First-principles data

According to RPBE, Cu2 O5 S2 Sc2 Sr3 (space group I4/mmm, no. 139) has a calculated largest Eg near the Fermi energy of 2.209 eV and a calculated electronic gap between occupied and empty levels of 2.209 eV. Experiment gives Cu2 O5 S2 Sc2 Sr3 (I4/mmm) a band gap of 3.14 eV (undoped).